Q: What does LDA give for an ultrathin sheet of Fe2Ga2S5 (space group P6_3/mmc, hexagonal) (1-layer) (remark: not the ground state)?
A: The spin polarization near the Fermi level is -65.88 % and the largest on-site spin moment is 3.148 Bohr magnetons.

Q: What does OFR2 give for Pd substituting for As in Cu3AsSe4 (space group I-42m) (1 in 4) (remark: doubtful: it includes the strain energy of another functional's geometry)?
A: The substitution energy is -0.01 eV.

Q: What does HISS give for a (0001) slab of SnTe2 (tin ditelluride) (space group P-3m1, trigonal) (22.8 Å thick)?
A: The electronic DOS in a window of about ±0.2 eV centered on the Fermi energy is 0.428 states/eV per atom.

Task: estimate the r²SCAN result for a (001) slab of lacunar spinel V4GeSe8 (space group F-43m, cubic) (15.1 Å thick).
Answer: net magnetic moment μ 0.33 μB/atom